According to r²SCAN, BaCaMg<sub>2</sub>Ag<sub>4</sub> in R-3m has a mean atomic volume of 26 Å3/atom. According to r²SCAN, Mg<sub>2</sub>PtCu in Fm-3m has a minimum Mg–Cu interatomic distance of 2.71 Å and a minimum Mg–Pt interatomic distance of 2.71 Å. At the r²SCAN level, CaNiAl<sub>6</sub> in P4/mmm shows a wavelength of the dip in reflectivity of 630 nm and a minimum reflectance of the dip of 49 %. At the r²SCAN level, CsNa<sub>2</sub>NpO<sub>5</sub> in Immm shows a 2p orbital population per O atom (occupied states) of 4.7 and a centroid of the occupied O 2p PDOS (E<sub>VBM</sub> = 0) of -2.14 eV. At the r2SCAN+U level, RbCrF<sub>4</sub> in C2/c shows a Néel point of 16 K, a magnetic ordering temperature in the mean-field approximation of 28 K, a Curie-Weiss temperature θ<sub>CW</sub> of -25 K, an energy span of the magnon dispersion of 5.0 meV, a highest magnon speed of 2.0 km s⁻¹ and a lowest spin-wave speed c<sub>min</sub> of 0.51 km s⁻¹. At the r2SCAN+rVV10 level, Bi<sub>4</sub>HgSeS<sub>6</sub> in C2/m shows a mean atomic volume of 26 Å3/atom. At the r²SCAN level, NiRh<sub>4</sub>Zn<sub>2</sub>Sn in P4/mmm shows a 3d orbital population per Ni atom (occupied states) of 8.6, an occupied Ni 3d band centre relative to E<sub>F</sub> of -2.43 eV, a 4d orbital population per Rh atom (occupied states) of 8.6, an occupied Rh 4d band centre relative to E<sub>F</sub> of -2.54 eV, a 3d orbital population per Zn atom (occupied states) of 10 and an occupied Zn 3d band centre relative to E<sub>F</sub> of -7.19 eV. At the r2SCAN+U level, Na<sub>2</sub>V<sub>3</sub>O<sub>5</sub>(PO<sub>4</sub>)<sub>2</sub> in Pccn shows a m<sub>e</sub>* (DOS) of 6.4 m_e, an effective density of states at the conduction band edge at 300 K of 4.1e+20 cm^-3, an energy separation to the next conduction band of the same spin of 0.00 eV, an energy separation to the opposite-spin conduction band minimum of 0.28 eV, an effective hole mass of 34 m_e and a hole density-of-states effective mass of 14 m_e. According to r²SCAN, CsGd(SO<sub>4</sub>)<sub>2</sub> in R32 has a principal EFG component V<sub>zz</sub> at the Cs site of 7.63 ×10²¹ V/m², an electric field gradient asymmetry η at the cesium nucleus of 0.00, a size of the Cs NMR quadrupolar coupling C<sub>Q</sub> of 0.633 MHz, a highest-frequency Cs NQR line of 0.136 MHz, a principal EFG component V<sub>zz</sub> at the Gd site of -14.1 ×10²¹ V/m² and an electric field gradient asymmetry η at the gadolinium nucleus of 0.00. At the r²SCAN level, ZrPtGa<sub>2</sub> in Cmcm shows a minimum Pt–Ga interatomic distance of 2.54 Å and a minimum Zr–Pt interatomic distance of 2.83 Å. At the r2SCAN+rVV10 level, Ba2(C2O4)2·7H2O in C2/c shows a Bader partial charge averaged over Ba sites of 1.71 e, a Bader partial charge averaged over H sites of 0.62 e, a Bader partial charge averaged over C sites of 1.74 e and a Bader partial charge averaged over O sites of -1.28 e. According to r²SCAN, HfTi<sub>2</sub>Al in P4/mmm has a fractional change in magnetic moment per fractional change in volume of 4.43 and a bulk modulus B of 104 GPa.